[r2SCAN+rVV10] Hf0.5Zr0.5O2 in the polar orthorhombic Pca2_1 structure with Sr replacing 3.12% of the cations and O vacancies on 1.56% (compensating) and 3.12% (uncompensated) of the O sites, zero stress, single Zr16Hf15SrO61 SQS, single domain, axis 1 ∥ long axis, axis 3 ∥ P (fluorite reference): clamped-ion piezoelectric constant e33 = 0.61 C/m², ion-relaxation contribution to e33 = -1.92 C/m², clamped-ion component C33 of the elastic tensor = 418 GPa